Computed values

formula, symmetry, case, method, remark, ω_max(Γ) [cm-1]
GeSnO4, Cmmm, -1.5% uniaxial strain along [010], rigid-ion Morse (force field), without LO-TO splitting, 938
YPbPS, "P4/mmm, tetragonal", +2.4% (001) biaxial strain, PBE, without LO-TO splitting, 201